| compound | symmetry | system | method | lattice constant a [Å] | lattice constant c [Å] | mean distance from the doped site to its 12 nearest neighbours [Å] | change in volume per atom [%] |
|---|---|---|---|---|---|---|---|
| Mg2WPd9 | P4/mmm | Al substituting for Mg, 1 in 8 | r2SCAN | 3.898 | 11.88 | 2.768 | -0.341 |